Calculated properties

With HISS, we obtain for an oxygen vacancy (V_O) in the vicinity of the β-Ga₂O₃(010)/amorphous SiO₂ interface (4.3 Å into the amorphous SiO2 from interface 1, at a site bonded to 2 Si) (remark: one site in one model; shallow levels aren't counted; a nearby site is lower; a lower state of another sort isn't counted) a lowest-formation-energy charge state, E_F at VBM of β-Ga₂O₃ of 2 e and a stable charge with the Fermi level at the CBM of β-Ga₂O₃ of 0.00 e.
Calculations on a near-interface O vacancy complexed with 2 H atoms at a-Al₂O₃/β-Ga₂O₃(2̄01) (3.1 Å into the amorphous Al2O3 from interface 1) with r2SCAN (remark: one site in one model; shallow levels aren't counted; the passivant doesn't stay bonded at the defect; its depth differs with its charge) yield a lowest-formation-energy charge state, E_F at VBM of β-Ga₂O₃ of 4 e and a stable charge with the Fermi level at the CBM of β-Ga₂O₃ of 2 e.